Calculated properties

| compound | space group | functional | remark | energy relative to the Cm order with 0% unlike pairs [meV/atom] |
|---|---|---|---|---|
| Al2InGaSe2S2 | P1 | r²SCAN+D4 | doubtful: it includes the strain energy of another functional's geometry | -6.537 |